Within MACE-MPA-0 (machine-learned potential), Pb2TiSiO6 in P4/mmm is found to have a ΔHf of -2.19 eV per atom.
the rubidium sodium zinc sulfide RbNaZnS2 in C2/c was studied in r²SCAN, where its ΔHf equals -1.22 eV per atom.
the Ta-Pt compound TaPt in Pm-3m was studied in WC, where its ΔHf equals -0.29 eV per atom.
As measured, Ca2Pb (Pnma) has a formation enthalpy of -212 kJ/mol (298 K). dicalcium plumbide in Pnma was studied in LDA (remark: doubtful: it relaxed to a cell whose proportions differ from the given one's by over 8%), where its ΔHf equals -0.70 eV per atom.
the Cr-Tl compound CrTl in Fd-3m was studied in r²SCAN+rVV10, where its ΔHf equals 0.49 eV per atom.
Within HSE06, Rh4Ni in R-3m (remark: doubtful) is found to have a ΔHf of -0.06 eV per atom.
the barium hafnium selenide Ba4Hf3Se10 in I4/mmm was studied in HSE06, where its ΔHf equals -1.86 eV per atom.
Mg3Be4STe6 in R3m was studied in r²SCAN, where its ΔHf equals -0.74 eV per atom.
the Rh-Co compound RhCo5 in P-62m was studied in HSE06 (remark: doubtful: it relaxed to a cell whose proportions differ from the given one's by over 8%), where its ΔHf equals -0.07 eV per atom.
Within r²SCAN, the cesium copper silver arsenide Cs4CuAgAs2 in C2/m is found to have a ΔHf of -0.46 eV per atom.
the Y-Sc-Ga compound YScGa6 in P4/mmm was studied in rSCAN (remark: doubtful: it includes the strain energy of another functional's geometry), where its ΔHf equals -0.55 eV per atom.
Within LDA, the barium ruthenium magnesium nitride Ba2RuMgN in P4/mmm (remark: doubtful: it includes the strain energy of another functional's geometry) is found to have a ΔHf of -0.29 eV per atom.
Within HSE06, the Ce-Cu-Pb compound CeCu2Pb2 in I4/mmm (remark: doubtful: the cells may be in different spin or electronic states, so their differences needn't come from the stated change) is found to have a ΔHf of -0.43 eV per atom.
Within HSE06, ordered Ge2Se2.5S0.5 in C2/m (remark: doubtful: it includes the strain energy of another functional's geometry) is found to have a ΔHf of -0.10 eV per atom.
ScRhAuSn in I-4m2 was studied in WC (remark: doubtful: it includes the strain energy of another functional's geometry), where its ΔHf equals -0.66 eV per atom.
Within MACE-MPA-0 (machine-learned potential), Ru2CoNi4 in Imm2 is found to have a ΔHf of 0.12 eV per atom.
Within r²SCAN, ordered SnCdS1.5Se0.5 in Pmm2 is found to have a ΔHf of -0.41 eV per atom.
Within r²SCAN, Mg3Hg3Se4Te2 in P3m1 is found to have a ΔHf of -0.77 eV per atom.
Ni2CuPb in Fm-3m was studied in LDA (remark: doubtful: it includes the strain energy of another functional's geometry), where its ΔHf equals 0.17 eV per atom.
Within LDA, the rubidium gold fluoride RbAuF6 in R-3m (remark: doubtful: it includes the strain energy of another functional's geometry) is found to have a ΔHf of -1.58 eV per atom.
Within LDA, Al6AsN5 in P31m (remark: doubtful: it includes the strain energy of another functional's geometry) is found to have a ΔHf of -1.33 eV per atom.
MgPb3SnS5 in R3m was studied in MACE-MPA-0 (machine-learned potential), where its ΔHf equals -0.65 eV per atom.
ordered BaPdSe0.5S1.5 in P-1 was studied in r²SCAN, where its ΔHf equals -1.43 eV per atom.
Within r²SCAN, TaHf2S2Se4 in Cm (remark: doubtful: it includes the strain energy of another functional's geometry) is found to have a ΔHf of -1.39 eV per atom.
Within BEEF-vdW, the Ni-In-Sn compound Ni2InSn3 in Pn-3m (remark: doubtful: it includes the strain energy of another functional's geometry) is found to have a ΔHf of -0.14 eV per atom.
Within r²SCAN, In2AlBAs4 in Amm2 is found to have a ΔHf of -0.17 eV per atom.
the Sc-Ti-Tl compound ScTi4Tl5 in P4/mmm was studied in r²SCAN (remark: doubtful: it includes the strain energy of another functional's geometry), where its ΔHf equals -0.04 eV per atom.
the Rh-In compound RhIn in C2/m was studied in TPSS (remark: doubtful: it includes the strain energy of another functional's geometry), where its ΔHf equals -0.32 eV per atom.
Within r²SCAN, the Fe-Pt-Pd compound Fe4Pt3Pd in C2/m is found to have a ΔHf of -0.29 eV per atom.
Within SevenNet-0 (machine-learned potential), ordered Hf0.5Zr0.5VCN in C2/m is found to have a ΔHf of -0.93 eV per atom.
the platinum vanadium selenide PtV2Se6 in C2/m (FM state) was studied in rev-vdW-DF2, where its ΔHf equals -0.57 eV per atom.
Within PBEsol, Cd4Mg2SeTe5 in Cm is found to have a ΔHf of -0.56 eV per atom.